DFT results

Compound	Symmetry	Case	experimental value	Theory	Result
manganese niobate	#136	-	-	evGW0@r2SCAN	theoretical E_gap 2.20 eV
CaZrO3	P4/mbm	-	CaZrO3 (orthorhombic perovskite, Pnma): refractive index 2.05 (at 589 nm, least principal value)	HSE06+BSE	R at 589 nm 12.78 %; refractive index at 589 nm 2.113
Zr4AsP3	#221	-	-	DFT-r2SCAN	bulk elastic modulus 138 GPa
potassium sodium bromide (K3Na2Br5)	#139	using the K3In2Br5 cell parameters	-	MS0	theoretical minimum direct band gap 4.685 eV